Computed values

BaSrZrGeO6 [F-43m] was studied in PBE0@PBE, where its computed E_gap equals 6.8 eV.
paraelectric cesium dihydrogen phosphate was studied in HSE06, where its computed E_gap equals 7.1 eV.
rhombohedral ScZnAlO4 [R3m] (ε_biax = -1% in the (0001) plane) was studied in PBEsol, where its out-of-plane strain normal to (0001) equals 0.860 %.
hexagonal LaH2Cl [P6/mmm] was studied in PBE, where its ρ_calc equals 3.483 g/cm^3, its average nearest-neighbor distance equals 2.503 Å, its lattice parameter a equals 4.161 Å, its lattice parameter c equals 5.608 Å and its mean distance between the lanthanum site and the 6 closest atoms equals 2.402 Å.
Within rev-vdW-DF2, CuSnO2 [P4mm] is found to have an average v_F of 3.447 10⁵ m/s.
β-gallium nitride was studied in PET-OMAD-S+D3(BJ) (machine-learned potential), where its energy relative to wurtzite equals 5.04 meV atom⁻¹.
tetragonal MnCoPt3Ni3 [P-4m2] was studied in revPBE, where its DOS within ~0.2 eV of E_F equals 1.019 states/eV per atom, its degree of spin polarisation around E_F equals -62.59 % and its highest spin magnetic moment among all atomic sites equals 3.871 μB.
rhombohedral Ti2CSi [R-3m] (ε_biax = +0.75% in the (10-10) plane) was studied in MACE-MPA-0 (machine-learned potential), where its strain energy E_s equals 1.142 meV atom⁻¹ and its half-trace of the in-plane stress tensor (compression negative) equals 1.852 GPa.
Within PBEsol, monoclinic SnPbSi [Cm] is found to have a mean distance between the lead site and the 4 closest atoms of 2.834 Å.
Within PET-MAD-S 1.6 (machine-learned potential), monoclinic PtPdTe4 [P2/m] is found to have an E_f of -0.4 eV atom⁻¹.
monoclinic ZrTi3Mo4Si8 [C2] (under uniaxial strain of -2.25% in the [100] direction) was studied in PBEsol, where its lattice parameter a equals 5.779 Å, its cell parameter along the b axis equals 10.39 Å, its lattice parameter c equals 8.445 Å, its ρ_calc equals 5.881 g/cm^3, its average nearest-neighbor distance equals 2.566 Å and its smallest first-neighbour distance of molybdenum equals 2.535 Å.
orthorhombic Ag2PbGeSe4 [Ama2] was studied in PBEsol, where its V/N equals 24 Å³/atom.